According to r2SCAN, for the best-conducting or the mean polarisation, Zr$_{4}$LiN$_{5}$ (No. 87) has a lowest plasmon energy for the electric field along the most conductive direction or averaged over directions of 2.16 eV.